Computed values

Q: What does DFT (r2SCAN) give for the (11-20) surface of Ir7Rh2 (space group P-31m) (9.4 Å film)?
A: The density of states within about 0.2 eV of the Fermi level is 1.129 states/eV per atom.

Q: What does DFT (PBEsol) give for the (11-20) facet of Mn2IrN (space group P-6m2, hexagonal) (9.2 Å film) (remark: doubtful)?
A: The density of states within about 0.2 eV of the Fermi level is 0.929 states/eV per atom, the spin polarisation near the Fermi level is 6.57 % and the largest spin moment on one atom is 2.561 μB.

Q: What does HSE03+SOC give for a (110) film of MgYPt2 (about 7 Å thick, with In for the outermost Mg)?
A: The density of states within about 0.2 eV of the Fermi level is 0.288 states/eV per atom.

Q: What does DFT (PBEsol) give for a (001) film of Nb (about 14 Å thick, with Mo for the outermost Nb)?
A: The density of states within about 0.2 eV of the Fermi level is 0.807 states/eV per atom.

Task: estimate the r²SCAN+SOC result for the (100) facet of Hf8Sn (space group I4/mmm, tetragonal) (9.5 Å film) (remark: doubtful).
Answer: density of states within about 0.2 eV of the Fermi level 1.115 states/eV per atom

Task: estimate the DFT (r2SCAN) result for the (100) surface of ScHf2Zn9 (space group C2/m) (12.5 Å film).
Answer: density of states within about 0.2 eV of the Fermi level 0.580 states/eV per atom

Task: estimate the MS0 result for the (001) surface of Ti4O5 (space group I4/m) (8.3 Å film).
Answer: density of states within about 0.2 eV of the Fermi level 0.347 states/eV per atom

Task: estimate the DFT (PBEsol) result for Pt2NiIn4 (space group R-3m, rhombohedral).
Answer: density of states within about 0.2 eV of the Fermi level 0.516 states/eV per atom

Task: estimate the optPBE-vdW result for the (100) facet of Hf2B3 (space group Cmcm, orthorhombic) (6.9 Å film).
Answer: density of states within about 0.2 eV of the Fermi level 0.541 states/eV per atom

Q: What does TM give for the (311) facet of Pt (9.5 Å film)?
A: The density of states within about 0.2 eV of the Fermi level is 1.765 states/eV per atom.

Q: What does DFT (LDA) give for the (110) facet of TaNb2Mo3 (space group P4/mmm, tetragonal) (9.0 Å film)?
A: The density of states within about 0.2 eV of the Fermi level is 0.916 states/eV per atom.

Task: estimate the GAM result for the (100) surface of Pt8Ni (space group I4/mmm) (8.2 Å film).
Answer: density of states within about 0.2 eV of the Fermi level 1.713 states/eV per atom, spin polarisation near the Fermi level -38.33 % and largest spin moment on one atom 0.916 μB

Q: What does BEEF-vdW give for the (0001) facet of HfTa2Nb2 (space group R-3m, rhombohedral) (9.5 Å film)?
A: The density of states within about 0.2 eV of the Fermi level is 1.448 states/eV per atom.

Task: estimate the HISS result for a (100) film of Ta4Mo (about 11 Å thick ({210} on the underlying cubic axes), with Ni for the outermost Ta).
Answer: density of states within about 0.2 eV of the Fermi level 0.702 states/eV per atom

Task: estimate the AM05 result for the (10-10) facet of YRh2Sn (space group P63/mmc, hexagonal) (7.7 Å film).
Answer: density of states within about 0.2 eV of the Fermi level 0.798 states/eV per atom

Q: What does DFT (PBEsol) give for LaFeCN (space group P4/nmm)?
A: The density of states within about 0.2 eV of the Fermi level is 0.400 states/eV per atom, the shear modulus (Hill average) is 89.72 GPa, the Young's modulus (Hill average) is 234.3 GPa, the elastic constant C11 is 319.2 GPa, the elastic constant C12 is 177.3 GPa and the elastic constant C13 is 134.5 GPa.

Q: What does hybrid DFT (HSE06) give for Mg5HfAg4 (space group P4/mmm, tetragonal)?
A: The density of states within about 0.2 eV of the Fermi level is 0.392 states/eV per atom.

Q: What does HSEsol give for the (110) facet of TiNb4Mo5 (space group P4/mmm, tetragonal) (6.8 Å film) (remark: doubtful)?
A: The density of states within about 0.2 eV of the Fermi level is 0.755 states/eV per atom.

Q: What does DFT (r2SCAN) give for the (101) facet of Ti4IrRh (space group P4/mmm, tetragonal) (11.6 Å film)?
A: The density of states within about 0.2 eV of the Fermi level is 0.752 states/eV per atom.

Task: estimate the r²SCAN+rVV10 result for FePt3Ga (space group C2/c, monoclinic).
Answer: density of states within about 0.2 eV of the Fermi level 0.407 states/eV per atom, spin polarisation near the Fermi level -24.18 % and largest spin moment on one atom 3.396 μB

Q: What does DFT (r2SCAN) give for the (100) facet of rutile-type RuO2 (6.7 Å film)?
A: The density of states within about 0.2 eV of the Fermi level is 0.610 states/eV per atom.

Q: What does MS1 give for the (10-10) surface of ScRuIn (space group P-62m) (17.5 Å film)?
A: The density of states within about 0.2 eV of the Fermi level is 0.653 states/eV per atom.

Task: estimate the DFT (r2SCAN) result for the (110) surface of Ti3TaRu4 (space group P4/mmm) (6.5 Å film).
Answer: density of states within about 0.2 eV of the Fermi level 0.724 states/eV per atom

Task: estimate the DFT (r2SCAN) result for Y2InSn2 (space group P4/mbm, tetragonal) (remark: doubtful).
Answer: density of states within about 0.2 eV of the Fermi level 0.558 states/eV per atom